Simulation summary

Within r2SCAN0, MgZnPbSnS4 (P2/m, No. 10) is found to have a calculated band gap E_g of 1.11 eV.
Within HSE06, B5N2P2Sb (R3m, No. 160) is found to have a calculated band gap E_g of 0.00 eV.
Within PBEsol, SnPbHf2O6 (R3m, No. 160) is found to have a calculated band gap E_g of 2.54 eV.
LaScGa2 (P4/mmm) (+0.5% uniaxial strain along [001]) was studied in HISS, where its calculated band gap E_g equals 0.00 eV.
Within HSE06, YRhSe (F-43m, No. 216) is found to have a calculated band gap E_g of 0.00 eV.
SrBiSe3 (C2/m, No. 12) was studied in DD-PBE0+SOC, where its calculated band gap E_g equals 1.04 eV.
SiAsS (P-1, No. 2) (uniaxially strained by +2.4% along [100]) was studied in rVV10, where its calculated band gap E_g equals 0.92 eV.
Within optPBE-vdW, V5Si (Cmmm, No. 65) is found to have a calculated band gap E_g of 0.00 eV.